formula  space group  method  calculated E_g [eV]
Ti3VMo4Pd4  Pmm2  HSE06  0.00
Tl2CaPbBr6  Fm-3m  B3LYP  4.28